In$_5$As$_4$Sb in Imm2, No. 44, (100) surface plane, 4.4 Å slab
functional: DFT-r2SCAN
IP: 5.26 eV

baryte (barium sulfate), (100) surface plane, 13.3 Å slab
functional: HSE12+SOC
IP: 6.65 eV

BaScAuSe$_3$ in P2$_1$/m, No. 11, (010) surface plane, 4.1 Å slab
functional: r²SCAN+SOC
IP: 5.48 eV

CaTlTeI, 2D slab
functional: DFT (LDA)
remark: doubtful
IP: 6.29 eV

KNa$_4$I$_5$ in I4/mmm, No. 139, (100) surface plane, 9.3 Å slab
functional: DFT-HSE06
IP: 6.15 eV

LiMnIrO$_6$ in P312, No. 149, (11$\bar{2}$0) surface plane, 5.0 Å slab
functional: HISS
remark: doubtful: this k-mesh is coarse for a metal
IP: 8.76 eV

Ag$_4$SbSe$_4$ in C2/m, No. 12, (110) surface plane, 7.4 Å slab
functional: DFT-PBEsol
IP: 5.38 eV

BiInSe$_3$ in Pnma, No. 62, (010) surface plane, 4.1 Å slab
functional: BLYP
IP: 5.44 eV

La3CuO6 in P2/m, (110) surface, 6.3 Å film
functional: r²SCAN+D3(BJ)-ATM
IP: 5.32 eV

europium hydride bromide in P4/nmm, No. 129, (100) surface plane, 6.1 Å slab
functional: DFT-PBEsol
IP: 2.29 eV

YO$_2$ in C2/m, No. 12, (010) surface plane, 5.6 Å slab
functional: vdW-DF2
IP: 4.19 eV

MgSc$_2$SnO$_6$, (10$\bar{1}$0) surface slab, about 9 Å thick, orientation given in the ordered crystal's axes, with aluminum in place of the outermost scandium
functional: DFT-PBEsol
IP: 5.91 eV

In$_3$NP$_2$ in Cmc2$_1$, No. 36, (110) surface plane, 3.8 Å slab
functional: vdW-DF-C09
IP: 5.43 eV

Ga$_2$SSe$_2$ in Cm, No. 8, (010) surface plane, 7.5 Å slab
functional: HSE12s
IP: 6.77 eV

WMoS$_3$Se, In dopant on a W site in a sheet, 1 in every 6 substituted
functional: DFT-HSE06
remark: doubtful
IP: 6.11 eV

Pb4SSe3 in P21/m, (001) surface, 12.1 Å film
functional: WC
IP: 4.50 eV